DFT results

CaCu5-type LaNi5
functional: r²SCAN
largest atomic magnetic moment: 0.49 Bohr magnetons
μ0M: 0.25 T
abs(P(EF)): 56 %
energy gain of the FM state over the most stable alternative spin configuration: 24.8 meV per magnetic atom